DFT results

We ran SevenNet-l3i5 (machine-learned potential) on Zr3IrNi2Zn3 (space group P-62m) and found that its elastic constant C$_{44}$ is 50.31 GPa, its Poisson's ratio (Hill) is 0.438, its v$_{L}$ (polycrystal) is 4.171 km s⁻¹, its speed of sound (shear waves, polycrystal) is 1.391 km s⁻¹ and its Debye temperature Θ$_{D}$ from the average sound velocity is 185.1 K. When Li$_{2}$TlAsS$_{4}$ (space group No. 121) is calculated with SevenNet-0 (machine-learned potential) (remark: doubtful: it relaxed to a cell whose proportions differ from the given one's by over 8%), the elastic constant C$_{44}$ is 8.16 GPa, the Poisson's ratio (Hill) is 0.342, the v$_{L}$ (polycrystal) is 2.928 km s⁻¹, the speed of sound (shear waves, polycrystal) is 1.436 km s⁻¹ and the Debye temperature Θ$_{D}$ from the average sound velocity is 168.9 K.